Task: estimate the HSE06 ΔSCF on r2SCAN+rVV10 geometries result for a surface O atom (bonded to H and Si, and to W of the adsorbate; donating an H bond to O; level with the adsorbate-free surface's top heavy atom) beside intact adsorbed WOF4 on hydroxylated α-cristobalite SiO$_2$(101) (single silanols, 4.9 OH/nm²) (at a coverage of 0.61/nm²) (remark: its lab check passed, but had no case like this).
Answer: BE(O 1s) relative to E$_{vac}$ of the surface prior to adsorption (single-line experimental calibration) 539.40 eV and XPS chemical shift of O 1s from the substrate component 1.45 eV